{"compound": "ordered Ge0.6Sn0.4Se0.2Te0.8", "space_group": "I4mm", "method": "DFT-HSE06", "average volume per atom [Å³ per atom]": 29}
{"compound": "CdZnTe2", "space_group": "Cm", "method": "DFT-PBEsol", "average volume per atom [Å³ per atom]": 31}
{"compound": "Mo2PtNi", "space_group": "Pmm2", "method": "EAM (force field)", "average volume per atom [Å³ per atom]": 15}
{"compound": "Zr3Te2", "space_group": "I4/mmm", "method": "HSE06+D3(BJ)", "average volume per atom [Å³ per atom]": 23}